* LaSbO4 [C2/c]: DFT-PBEsol mean atomic volume 13.8 Å³ per atom
* Sn3TaS8 [C2/m]: r2SCAN+D3(BJ) mean atomic volume 22.5 Å³ per atom
* PdCaAs2 [Cmcm]: DFT-PBEsol mean atomic volume 20.3 Å³ per atom
* Nb3KRb2O9 [P3m1]: DFT-PBEsol mean atomic volume 13.2 Å³ per atom
* Hf2S3 [R-3]: DFT-PBEsol mean atomic volume 19.6 Å³ per atom
* Mg2SeS5 [C2/c]: PET-OMat-S (machine-learned potential) mean atomic volume 21.3 Å³ per atom
* BiHgBaK [F-43m]: SevenNet-l3i5 (machine-learned potential) mean atomic volume 39.2 Å³ per atom
* RbBrF6 [R-3m]: DFT-PBEsol mean atomic volume 16.8 Å³ per atom